Computed values

formula; space group; case; theory; remark; Ta-N bond length (most elongated bond of this type) under a shear strain of 10.5% [angstrom]
TaN (tantalum nitride); Fm-3m; fully relaxed (111)[11-2] shear deformation; DFT (r2SCAN); in r2SCAN the structure is unstable, or nearly so, even before it's strained; 2.231